Calculated properties

crystal; space group; method; remark; formation energy [eV/atom]
TaTiGe2Si2; C2; rSCAN; doubtful: it includes the strain energy of another functional's geometry; -0.36